Calculated properties

When a WZ AlAs(11-20) slab (thickness t = 18.0 Å) is calculated with PET-OMAD-S (machine-learned potential), the surface energy is 0.7 J/m².
When a Ni2CuSb(110) slab (Fm-3m) (thickness t = 4.2 Å) is calculated with r²SCAN+rVV10, the surface energy is 1.4 J/m².
When a RbScO2(110) slab (I-42d) (thickness t = 4.2 Å) is calculated with HSE06, the surface energy is 1.0 J/m².
We ran HISS+SOC on a double perovskite Ca2ScSbO6(010) slab (thickness t = 5.6 Å) (remark: doubtful: it includes the strain energy of another functional's geometry) and found that its surface energy is 1.4 J/m².
We ran vdW-DF3-opt2 on a NbCoGe(001) slab (Pnma) (thickness t = 3.5 Å) (remark: doubtful: it includes the strain energy of another functional's geometry) and found that its surface energy is 2.5 J/m².
When an IrNi5(010) slab (Cm) (thickness t = 3.8 Å) is calculated with r2SCAN (remark: doubtful: the cell isn't fully relaxed), the surface energy is 2.4 J/m².
We ran r2SCAN on a LuTlS2(11-20) slab (R-3m) (thickness t = 7.7 Å) and found that its surface energy is 0.7 J/m².
We ran HSE06 on an AgZn4(001) slab (I4/mmm) (thickness t = 9.6 Å) (remark: doubtful: it includes the strain energy of another functional's geometry) and found that its surface energy is 1.0 J/m².
We ran PBEsol on a MnFe2Ni3(100) slab (P4/nmm) (thickness t = 5.2 Å) and found that its surface energy is 2.7 J/m².
We ran r2SCAN on a BaPtPdIn2(100) slab (P4/nmm) (thickness t = 4.7 Å) and found that its surface energy is 0.7 J/m².
We ran r2SCAN on a WMn2Ga(110) slab (Fm-3m) (thickness t = 8.3 Å) (remark: doubtful) and found that its surface energy is 1.9 J/m².
We ran LDA on a Cu2HfP2(10-11) slab (P-3m1) (thickness t = 8.6 Å) (remark: doubtful: it includes the strain energy of another functional's geometry) and found that its surface energy is 1.9 J/m².
We ran PBEsol on the (0001) surface of C40 TiSi2 (P6222) (4.4 Å film) and found that its surface energy is 2.1 J/m².
When a SrAu2Cu(10-10) slab (R-3m) (thickness t = 10.2 Å) is calculated with HSE06 (remark: doubtful: it includes the strain energy of another functional's geometry), the surface energy is 0.8 J/m².
We ran PBEsol on a LaIr2Al3(110) slab (Cmcm) (thickness t = 18.5 Å) and found that its surface energy is 1.7 J/m².
When a Sc2CuGe2(010) slab (C2/m) (thickness t = 4.0 Å) is calculated with MACE-MPA-0 (machine-learned potential), the surface energy is 1.3 J/m².